With PET-OMat-S (machine-learned potential), we obtain for Zn6SeTe5 (space group P-4m2) (remark: doubtful) a mean lattice thermal conductivity at 300 K of 8.852 W/(m K), a lattice thermal conductivity across the c axis at 300 K of 9.229 W/(m K), a lattice thermal conductivity along the c axis at 300 K of 8.097 W/(m K) and a mean lattice thermal conductivity at 300 K with a single isotope of each element of 9.084 W/(m K). Calculations on Mg5ZnO6 (space group P-3m1) (at 10 GPa) with r2SCAN meta-GGA yield a mean lattice thermal conductivity at 300 K of 25.30 W/(m K), a lattice thermal conductivity across the c axis at 300 K of 30.47 W/(m K), a lattice thermal conductivity along the c axis at 300 K of 14.96 W/(m K) and a mean lattice thermal conductivity at 300 K with a single isotope of each element of 27.67 W/(m K). With PET-MAD-S 1.6 (machine-learned potential), we obtain for O4SnZr (space group P-42_1m, No. 113) ((2+2) SL) a mean lattice thermal conductivity at 300 K of 22.47 W/(m K), a lattice thermal conductivity across the c axis at 300 K of 20.66 W/(m K), a lattice thermal conductivity along the c axis at 300 K of 26.08 W/(m K) and a mean lattice thermal conductivity at 300 K with a single isotope of each element of 23.14 W/(m K). Calculations on SrAl2S4 (space group Cccm) with PET-OMat-S (machine-learned potential) yield a mean lattice thermal conductivity at 300 K of 3.597 W/(m K) and a mean lattice thermal conductivity at 300 K with a single isotope of each element of 3.633 W/(m K). Calculations on BiScSe3 (space group P2_1/m, No. 11) with PET-OMAD-S+D3(BJ) (machine-learned potential) (remark: doubtful) yield a mean lattice thermal conductivity at 300 K of 2.091 W/(m K) and a mean lattice thermal conductivity at 300 K with a single isotope of each element of 2.102 W/(m K). When Sn (white, I41/amd) is measured, the thermal conductivity is 0.67 W/(cm K) (300 K). With r2SCAN meta-GGA, we obtain for α-Sn (space group Fd-3m) a mean lattice thermal conductivity at 300 K of 23.75 W/(m K) and a mean lattice thermal conductivity at 300 K with a single isotope of each element of 25.18 W/(m K). With PET-OMat-S+D3(BJ) (machine-learned potential), we obtain for Mg2NF (space group I41/amd) (at 5 GPa) a mean lattice thermal conductivity at 300 K of 13.43 W/(m K), a lattice thermal conductivity across the c axis at 300 K of 15.48 W/(m K), a lattice thermal conductivity along the c axis at 300 K of 9.319 W/(m K) and a mean lattice thermal conductivity at 300 K with a single isotope of each element of 13.71 W/(m K). Calculations on B5N4P (space group I-4, No. 82) (uniaxial strain ε = +2.4% along [001]) with PET-OMat-S (machine-learned potential) yield a mean lattice thermal conductivity at 300 K of 151.0 W/(m K), a lattice thermal conductivity across the c axis at 300 K of 150.5 W/(m K), a lattice thermal conductivity along the c axis at 300 K of 152.0 W/(m K) and a mean lattice thermal conductivity at 300 K with a single isotope of each element of 171.2 W/(m K).